Formula; Symmetry; System; Method; Oxygen adsorption energy calculated with the RPBE functional [eV]; RPBE Ead(CO) [eV]; RPBE adsorption energy of O relative to that of CO [eV]
Y2Pt3Cu; R-3m; (20-25) surface, slab: large; RPBE; -2.13; -1.60; -0.528
Sc6As2S; C2/m; (310) surface; RPBE; -3.49; -3.38; -0.11